Simulation summary

Ta2AuAl3 (P63/mmc) was studied in r²SCAN, where its orbital-resolved DOS at E_F for Ta 5d (eV⁻¹ per Ta atom) equals 0.44, its orbital-resolved DOS at E_F for Au 5d (eV⁻¹ per Au atom) equals 0.056 and its orbital-resolved DOS at E_F for Al 3p (eV⁻¹ per Al atom) equals 0.069. C11H11N3O2 (Cc) was studied in r2SCAN+rVV10, where its mean atoms-in-molecules (AIM) basin volume for C equals 9.5 Å^3, its mean atoms-in-molecules (AIM) basin volume for H equals 5.6 Å^3, its mean atoms-in-molecules (AIM) basin volume for O equals 17.2 Å^3 and its mean atoms-in-molecules (AIM) basin volume for N equals 13.5 Å^3. Within r²SCAN, Zr₄NbC₄ (I4/m) is found to have an absolute value of the nuclear quadrupole coupling constant of niobium of 156 MHz, a highest-frequency Nb NQR line of 26.1 MHz, a principal component of the electric field gradient at the carbon site of -0.98 ×10²¹ V/m² and a C-site field-gradient asymmetry parameter of 0.14. HfZr3Mn8 (R3m) was studied in r²SCAN, where its saturation magnetization equals 0.28 T and its Fermi-level spin polarization equals 10 %. CdInPSe (R3m) was studied in r2SCAN+rVV10, where its stiffness matrix element C11 equals 99.0 GPa, its stiffness matrix element C12 equals 44.5 GPa, its stiffness matrix element C13 equals 40.1 GPa, its stiffness matrix element C33 equals 109 GPa, its stiffness matrix element C44 equals 19.7 GPa and its stiffness matrix element C14 equals -8.5 GPa. Ca₂Y₃Si₃O₁₃ (P6₃/m) was studied in r²SCAN, where its electron effective mass equals 6.70 m0. Within r2SCAN+rVV10, K₂Pu₂Br₇ (Cmmm) is found to have a computed band gap with SOC of 0.00 eV. CaIn₂Bi (P4/mmm) was studied in r2SCAN+rVV10 (remark: metallic, and in good metals electrons carry most of the heat), where its bulk modulus divided by modulus of rigidity equals 2.76, its longitudinal sound velocity equals 2.92 km/s, its sound velocity v_T (shear mode) equals 1.45 km/s, its average elastic wave velocity v_m equals 1.62 km/s, its T_D equals 160 K and its minimal lattice thermal conductivity (k_min) equals 0.36 W m⁻¹ K⁻¹. AlTi3N4 (Pm-3m) was studied in r²SCAN, where its incompressibility equals 287 GPa. oP10-chromium tetraboride was studied in r²SCAN, where its mean atoms-in-molecules (AIM) basin volume for Cr equals 7.7 Å^3 and its mean atoms-in-molecules (AIM) basin volume for B equals 7.2 Å^3. Within r²SCAN, MgAl₄S₇ (Pmn2₁) is found to have an incompressibility of 27 GPa. Within r²SCAN, anatase (titanium dioxide) is found to have a stiffness matrix element C11 of 364 GPa, a stiffness matrix element C12 of 159 GPa, a stiffness matrix element C13 of 153 GPa, a stiffness matrix element C33 of 209 GPa, a stiffness matrix element C44 of 50.3 GPa and a stiffness matrix element C66 of 64.8 GPa.